[r²SCAN] Ir7Fe5 (space group Cmmm): formation energy per atom = -0.06 eV atom⁻¹
[r²SCAN] Zn2GeSe4 (space group I-42m): a-axis lattice thermal conductivity at 300 K (r2SCAN, phonon BTE) = 5.64 W/(m·K), r2SCAN lattice thermal conductivity κ_L in the b direction at 300 K from the phonon Boltzmann equation = 5.64 W/(m·K), κ_ph ∥ c (300 K, BTE, r2SCAN) = 9.22 W/(m·K), phonon mean free path at 50% cumulative lattice thermal conductivity at 300 K (BTE, r2SCAN) = 86.5 nm, mean κ_lat at 300 K with no phonon–isotope scattering (r2SCAN phonon BTE) = 7.04 W/(m·K), four-phonon scattering fraction for heat-carrying modes at 300 K from the Boltzmann transport equation with r2SCAN = 9.4 %
[r²SCAN] Ti5Si4 (101) surface (space group P4_12_12): work function Φ = 4.58 eV
[TASK] defect chalcopyrite cadmium selenogallate (space group I-4): theoretical E_gap = 2.83 eV [measured: band gap 2.43 eV (single crystal, photoelectric measurements)]
[r2SCAN+DMFT at 600 K, paramagnetic, with an assumed rate for phonons] La4Ni3O10 (La-4310) (space group Cmce): ρ_DMFT(600 K) = 548 μΩ cm, thermopower at 600 K from DMFT = -23.1 μV/K
[r²SCAN] YHf5N6 (space group C2/m), (10-1) surface: surface formation energy = 1.56 J/m²
[r²SCAN] TiLiO2 (100) surface (space group I4_1/amd): work function Φ = 2.11 eV
[r2SCAN+rVV10] Au4InSb3 (space group P-6m2): width of the energy window where the principal components of Re ε differ in sign = 0.00 eV, C* (CIE L*C*h) = 4, lightness L* = 88, a* (+ red, − green) = -1, CIELAB b* = 3, plasma energy (minimum over polarisation directions) = 5.32 eV
[Boltzmann equation in r2SCAN, with Zn's mass set to 24.3] clinopyroxene zinc metasilicate, temperature: 300, mass of: Zn, mass: 24.3: relative coherence contribution to the lattice thermal conductivity at 300 K (BTE, r2SCAN, one element's mass changed) = 16.62 %, four-phonon scattering fraction for heat-carrying modes at 300 K from the Boltzmann transport equation with r2SCAN and an altered atomic mass for one element = 17.7 %, mean free path above which phonons carry half of the heat at 300 K (Boltzmann transport equation, r²SCAN, altered mass for one element) = 9.2 nm, κ_ph,a (300 K, r2SCAN BTE, modified mass for one atomic species) = 2.98 W/(m·K), phonon thermal conductivity along the b axis at T = 300 K from r²SCAN Boltzmann transport calculations with the mass of one atomic species modified = 2.61 W/(m·K), r²SCAN Boltzmann transport lattice thermal conductivity κ_lat along c at 300 K with an artificial mass for one element = 6.34 W/(m·K)
[r²SCAN] Sr6YScB6O18 (space group R-3): a-axis lattice thermal conductivity at 300 K (r2SCAN, phonon BTE) = 1.50 W/(m·K), r2SCAN lattice thermal conductivity κ_L in the b direction at 300 K from the phonon Boltzmann equation = 1.50 W/(m·K), κ_ph ∥ c (300 K, BTE, r2SCAN) = 1.77 W/(m·K), phonon mean free path at 50% cumulative lattice thermal conductivity at 300 K (BTE, r2SCAN) = 13.0 nm, mean κ_lat at 300 K with no phonon–isotope scattering (r2SCAN phonon BTE) = 1.60 W/(m·K), four-phonon scattering fraction for heat-carrying modes at 300 K from the Boltzmann transport equation with r2SCAN = 15.5 %
[r2SCAN+rVV10] InTi2N MAX phase: bulk modulus K = 157 GPa
[Boltzmann equation in PET-OMat, on a structure that the potential relaxed and DFT didn't] V2CoMgBa2F14 (space group C2/c), temperature: 300 (remark: without scattering by spins): κ_L along b at 300 K (BTE, MLIP) = 0.94 W/(m·K), c-axis lattice thermal conductivity at 300 K from the Boltzmann transport equation with a machine-learned potential = 1.14 W/(m·K)
[Boltzmann equation in the hybrid HSE06] rosiaite-type manganese(II) antimonate (remark: without scattering by spins): lattice thermal conductivity anisotropy ratio κ_max/κ_min at 300 K (BTE, HSE06) = 2.42, lattice thermal conductivity along the least conductive direction at 300 K (BTE, HSE06) = 5.03 W/(m·K), directionally averaged HSE06 κ_L at 300 K = 9.81 W/(m·K)
[r²SCAN] RhAlNa2O4 (space group C2/m): theoretical density = 4.94 g/cc, energy above the convex hull of competing phases = 16 meV atom⁻¹, atomization energy per atom = 4.88 eV atom⁻¹
[r²SCAN] CdMn (space group Pm-3m): volume per atom = 18.2 Å^3/atom
[Boltzmann equation in r2SCAN] CdCu2SiSe3S (space group Cm): fraction of the phonon thermal conductivity carried by interband tunneling at 300 K (r2SCAN BTE) = 3.17 %, ratio of κ_L in the most conductive direction to that in the least conductive at 300 K (Boltzmann transport, r²SCAN) = 1.20, lowest principal lattice thermal conductivity at 300 K from the phonon Boltzmann equation with r2SCAN force constants = 2.94 W/(m·K), r2SCAN Boltzmann-equation mean phonon linewidth relative to frequency at 300 K = 3.48 %, κ_l,avg (300 K, phonon BTE, r2SCAN) = 3.27 W/(m·K)